Simulation summary

At the binary-encounter-Bethe (BEB) theory on G0W0 levels//ωB97X-D3(BJ) level, gaseous GaF(NH2) (name: amidofluorogallium) (remark: not checked against measurements) shows a total electron impact ionisation cross-section at 70 eV of 6.89 Å², a total electron impact ionisation cross-section at 100 eV of 7.00 Å², a total electron impact ionisation cross-section at 200 eV of 6.10 Å², a total electron impact ionisation cross-section at 500 eV of 4.00 Å² and a total electron impact ionisation cross-section at 1000 eV of 2.58 Å².

According to binary-encounter-Bethe (BEB) theory on G0W0 levels//ωB97X-D3(BJ), gaseous SiHCl (name: chlorosilylene) (remark: not checked against measurements) has a total electron impact ionisation cross-section at 70 eV of 7.58 Å², a total electron impact ionisation cross-section at 100 eV of 7.03 Å², a total electron impact ionisation cross-section at 200 eV of 5.19 Å², a total electron impact ionisation cross-section at 500 eV of 2.88 Å² and a total electron impact ionisation cross-section at 1000 eV of 1.70 Å².

At the binary-encounter-Bethe (BEB) theory on G0W0 levels//ωB97X-D3(BJ) level, gaseous SbH2(NEt2) (name: (diethylamido)dihydridoantimony) (remark: not checked against measurements) shows a total electron impact ionisation cross-section at 70 eV of 20.0 Å², a total electron impact ionisation cross-section at 100 eV of 19.1 Å², a total electron impact ionisation cross-section at 200 eV of 14.7 Å², a total electron impact ionisation cross-section at 500 eV of 8.44 Å² and a total electron impact ionisation cross-section at 1000 eV of 5.07 Å².

According to binary-encounter-Bethe (BEB) theory on Hartree-Fock orbitals with an ωB97M-V threshold, gaseous TeCl(NiPr2) (name: chloro(diisopropylamido)tellurium) (remark: not checked against measurements) has a total electron impact ionisation cross-section at 70 eV of 25.5 Å², a total electron impact ionisation cross-section at 100 eV of 24.5 Å², a total electron impact ionisation cross-section at 200 eV of 19.2 Å², a total electron impact ionisation cross-section at 500 eV of 11.1 Å² and a total electron impact ionisation cross-section at 1000 eV of 6.68 Å².

According to binary-encounter-Bethe (BEB) theory on G0W0 levels//ωB97X-D3(BJ), gaseous GeCl2I (name: dichloroiodogermyl radical) (remark: not checked against measurements) has a total electron impact ionisation cross-section at 70 eV of 15.5 Å², a total electron impact ionisation cross-section at 100 eV of 14.4 Å², a total electron impact ionisation cross-section at 200 eV of 10.7 Å², a total electron impact ionisation cross-section at 500 eV of 5.92 Å² and a total electron impact ionisation cross-section at 1000 eV of 3.50 Å².

According to binary-encounter-Bethe (BEB) theory on G0W0 levels//ωB97X-D3(BJ), gaseous MoCl2(OEt) (name: dichloro(ethoxo)molybdenum) (remark: not checked against measurements) has a total electron impact ionisation cross-section at 70 eV of 19.6 Å², a total electron impact ionisation cross-section at 100 eV of 19.0 Å², a total electron impact ionisation cross-section at 200 eV of 15.1 Å², a total electron impact ionisation cross-section at 500 eV of 8.86 Å² and a total electron impact ionisation cross-section at 1000 eV of 5.37 Å².

At the binary-encounter-Bethe (BEB) theory on G0W0 levels//ωB97X-D3(BJ) level, gaseous NbFCl3 (name: trichlorofluoroniobium) (remark: not checked against measurements) shows a total electron impact ionisation cross-section at 70 eV of 15.4 Å², a total electron impact ionisation cross-section at 100 eV of 15.1 Å², a total electron impact ionisation cross-section at 200 eV of 12.0 Å², a total electron impact ionisation cross-section at 500 eV of 7.09 Å² and a total electron impact ionisation cross-section at 1000 eV of 4.31 Å².

At the binary-encounter-Bethe (BEB) theory on G0W0 levels//ωB97X-D3(BJ) level, gaseous SH(NEt2) (name: (diethylamido)hydridosulfur) (remark: not checked against measurements) shows a total electron impact ionisation cross-section at 70 eV of 18.5 Å², a total electron impact ionisation cross-section at 100 eV of 17.8 Å², a total electron impact ionisation cross-section at 200 eV of 13.9 Å², a total electron impact ionisation cross-section at 500 eV of 8.02 Å² and a total electron impact ionisation cross-section at 1000 eV of 4.83 Å².

At the binary-encounter-Bethe (BEB) theory on G0W0 levels//ωB97X-D3(BJ) level, gaseous Zr(NMe2)(OH)3 (name: (dimethylamido)trihydroxozirconium) (remark: not checked against measurements) shows a total electron impact ionisation cross-section at 70 eV of 19.8 Å², a total electron impact ionisation cross-section at 100 eV of 19.6 Å², a total electron impact ionisation cross-section at 200 eV of 16.0 Å², a total electron impact ionisation cross-section at 500 eV of 9.65 Å² and a total electron impact ionisation cross-section at 1000 eV of 5.91 Å².

According to binary-encounter-Bethe (BEB) theory on G0W0 levels//ωB97X-D3(BJ), gaseous PhCF3 (name: trifluoromethylbenzene) (remark: not checked against measurements) has a total electron impact ionisation cross-section at 70 eV of 17.4 Å², a total electron impact ionisation cross-section at 100 eV of 17.6 Å², a total electron impact ionisation cross-section at 200 eV of 14.8 Å², a total electron impact ionisation cross-section at 500 eV of 9.11 Å² and a total electron impact ionisation cross-section at 1000 eV of 5.64 Å².

According to binary-encounter-Bethe (BEB) theory on G0W0 levels//ωB97X-D3(BJ), gaseous ZnMe(SMe) (name: (methanethiolato)(methyl)zinc) (remark: not checked against measurements) has a total electron impact ionisation cross-section at 70 eV of 13.6 Å², a total electron impact ionisation cross-section at 100 eV of 13.2 Å², a total electron impact ionisation cross-section at 200 eV of 10.6 Å², a total electron impact ionisation cross-section at 500 eV of 6.48 Å² and a total electron impact ionisation cross-section at 1000 eV of 4.04 Å².

At the binary-encounter-Bethe (BEB) theory on G0W0 levels//ωB97X-D3(BJ) level, gaseous Ru(O2CH)2 (name: bis(formato)ruthenium) (remark: not checked against measurements) shows a total electron impact ionisation cross-section at 70 eV of 15.8 Å², a total electron impact ionisation cross-section at 100 eV of 16.1 Å², a total electron impact ionisation cross-section at 200 eV of 13.7 Å², a total electron impact ionisation cross-section at 500 eV of 8.50 Å² and a total electron impact ionisation cross-section at 1000 eV of 5.28 Å².

According to binary-encounter-Bethe (BEB) theory on G0W0 levels//ωB97X-D3(BJ), gaseous CuI (name: copper monoiodide) (remark: not checked against measurements) has a total electron impact ionisation cross-section at 70 eV of 8.80 Å², a total electron impact ionisation cross-section at 100 eV of 8.68 Å², a total electron impact ionisation cross-section at 200 eV of 7.36 Å², a total electron impact ionisation cross-section at 500 eV of 4.78 Å² and a total electron impact ionisation cross-section at 1000 eV of 3.07 Å².

At the binary-encounter-Bethe (BEB) theory on G0W0 levels//ωB97X-D3(BJ) level, gaseous IrH(PF3)4 (name: hydridotetrakis(trifluorophosphine)iridium) (remark: not checked against measurements) shows a total electron impact ionisation cross-section at 70 eV of 27.9 Å², a total electron impact ionisation cross-section at 100 eV of 29.3 Å², a total electron impact ionisation cross-section at 200 eV of 26.2 Å², a total electron impact ionisation cross-section at 500 eV of 17.0 Å² and a total electron impact ionisation cross-section at 1000 eV of 10.7 Å².

At the binary-encounter-Bethe (BEB) theory on G0W0 levels//ωB97X-D3(BJ) level, gaseous Si(NMe2)(OMe)3 (name: (dimethylamino)trimethoxysilane) (remark: not checked against measurements) shows a total electron impact ionisation cross-section at 70 eV of 25.4 Å², a total electron impact ionisation cross-section at 100 eV of 25.1 Å², a total electron impact ionisation cross-section at 200 eV of 20.4 Å², a total electron impact ionisation cross-section at 500 eV of 12.2 Å² and a total electron impact ionisation cross-section at 1000 eV of 7.41 Å².

According to binary-encounter-Bethe (BEB) theory on G0W0 levels//ωB97X-D3(BJ), gaseous Nb(O)H2 (name: dihydridooxoniobium) (remark: not checked against measurements) has a total electron impact ionisation cross-section at 70 eV of 7.80 Å², a total electron impact ionisation cross-section at 100 eV of 7.58 Å², a total electron impact ionisation cross-section at 200 eV of 6.07 Å², a total electron impact ionisation cross-section at 500 eV of 3.61 Å² and a total electron impact ionisation cross-section at 1000 eV of 2.20 Å².